First-principles data

Task: estimate the r²SCAN+rVV10 result for the band of the O-H stretch of OH bonded to Hf (the 2nd highest in wavenumber of 3 such; one mode per cell) at the reacting site after the step O-Hf(NEtMe)(OH)2* + H2O → O-Hf(OH)3* + HNEtMe (earlier: Hf(NEtMe)4 binds at O-H and loses NEtMe as HNEtMe, then H2O replaces the grafted group's NEtMe with OH, releasing HNEtMe (twice)) on low-cristobalite SiO2(101) (single-silanol coverage: 4.9 nm⁻²) (1.6 nm² cell) (remark: not checked against measurements; the product may have lower forms).
Answer: IR intensity per cell with the field normal to the surface 0.6 km/mol

Task: estimate the r²SCAN+rVV10 result for the band of the bend of OH bonded to two Al and Ru (the higher in wavenumber of 2 such; one mode per cell) at the reacting site after the step Ru(dmbd)(CO)3 → Ru(dmbd)(CO)2* + CO (dmbd = 2,3-dimethylbutadiene) on hydroxyl-covered (0001) face of alpha-Al2O3 with 15.3 bridged OH groups/nm² (1.4 nm² cell) (remark: not checked against measurements; the product may have lower forms).
Answer: IR intensity per cell with the field normal to the surface 45 km/mol

Q: What does DFT-PBEsol give for the band of the Mo-P stretch of P bonded to three In and Mo (mixed with the motion of the slab's own bonds; one mode per cell) at the reacting site after the step MoO2Cl2 → MoO2Cl* + Cl* on bare (110) surface of InP (1.5 nm² cell) (remark: not checked against measurements; the product may have lower forms; rough, from few k-points)?
A: The I_IR per cell (in-plane, x + y) is 200 km/mol.

Q: What does r²SCAN+rVV10 give for the band of the Si-H stretch of SiH bonded to three Si (one mode per cell) at the reacting site after the step Ge2H6(g) → Ge2H5* + H* (at neighbouring atoms of two dimers in one row (bare Si and bare Ge)) on clean 2×1-reconstructed Si(001) surface (2.4 nm² cell) (remark: not checked against measurements; the product may have lower forms)?
A: The IR intensity per cell with the field normal to the surface is 10 km/mol.

Task: estimate the rev-vdW-DF2 result for the band of the wag of SiH2 bonded to two O (one mode per cell) at the reacting site after the step O-SiH2(NHtBu)* + H2O → O-SiH2(OH)* + tBuNH2 (earlier: SiH2(NHtBu)2 binds at O-H and loses NHtBu as tBuNH2) on amorphous InGaZnO4 with 6.9 OH per nm² (1.2 nm² cell) (remark: not checked against measurements; one small patch, and a learned potential made the glass; the product may have lower forms).
Answer: IR intensity per cell with the field normal to the surface 13 km/mol

Task: estimate the r²SCAN+rVV10 result for the band of the rock of CH3 bonded to N (mixed with the antisymmetric N-C stretch of CH3 bonded to N; the 4th highest in wavenumber of 4 such; one mode per cell) at the reacting site after the step SiMe3(NMe2) → SiMe3* + NMe2* on Mo(110), with half a layer of O in threefold hollows (2×1) (1.1 nm² cell) (remark: not checked against measurements; the product may have lower forms).
Answer: IR intensity per cell with the field normal to the surface 0.1 km/mol

Q: What does DFT-PBEsol give for the band of the symmetric C-H stretch of CH2 bonded to C and Zn (one mode per cell) at the reacting site before the step ZnEt* → Zn* + Et* (earlier: ZnEt2 dissociates at its bond to Et) on Ru(0001) (clean) (1.0 nm² cell) (remark: not checked against measurements)?
A: The IR intensity per cell with the field normal to the surface is 3.1 km/mol.

Task: estimate the DFT-PBEsol result for the band of the Hf-O stretch of OH bonded to Al and Hf (one mode per cell) at the reacting site after the step O-H* + AlEt3 → O-AlEt2* + C2H6 on hydroxylated m-HfO2(-111) surface (OH coverage: 2.3 nm⁻² terminal, 2.3 nm⁻² bridging) (1.3 nm² cell) (remark: not checked against measurements; the product may have lower forms).
Answer: IR intensity per cell with the field normal to the surface 3.1 km/mol

Q: What does DFT-PBEsol give for the band of the scissor of NH2 bonded to Ga (one mode per cell) at the reacting site after the step N-H* + SiMe3(NMe2) → N-SiMe3* + HNMe2 on (10-10) surface of GaN with one NH2 group bonded to each outermost gallium and one hydrogen atom to each outermost nitrogen (1.0 nm² cell) (remark: not checked against measurements; another conformer than in r2SCAN+rVV10; the product may have lower forms)?
A: The IR intensity per cell with the field normal to the surface is 2.2 km/mol.

Task: estimate the DFT-PBEsol result for the band of the antisymmetric C-H stretch of CH3 bonded to Si (6 modes per cell) at the reacting site after the step N-H* + SiMe3(NMe2) → N-SiMe3* + HNMe2 on amorphous Si3N4 at surface coverages of 4.3 nm⁻² for NH2 and 4.3 nm⁻² for NH (1.2 nm² cell) (remark: not checked against measurements; one small patch, and a learned potential made the glass; the product may have lower forms; rough, from few k-points).
Answer: I_IR per cell (in-plane, x + y) 44 km/mol

Task: estimate the rev-vdW-DF2 result for the band of the skeletal bend at N bonded to two C and Mg (mixed with the Mg-N stretch of N bonded to two C and Mg; rock of CH3 bonded to N; one mode per cell) at the reacting site after the step SiMe3(NMe2) → SiMe3* + NMe2* on bare (100) surface of MgO (1.4 nm² cell) (remark: not checked against measurements; the product may have lower forms).
Answer: IR intensity per cell with the field normal to the surface 7.2 km/mol

Q: What does DFT-PBEsol give for the band of the Hf-O stretch of O bonded to Hf and three La (mixed with the La-O stretch of O bonded to Hf and three La; one mode per cell) at the reacting site before the step O-HfCl3* + H2O → O-HfCl2(OH)* + HCl (earlier: HfCl4 binds at O-H and loses Cl as HCl) on hydroxylated hexagonal La2O3(0001) surface with 10.0 OH/nm² (1.2 nm² cell) (remark: not checked against measurements; one of several forms of this termination)?
A: The IR intensity per cell with the field normal to the surface is 58 km/mol.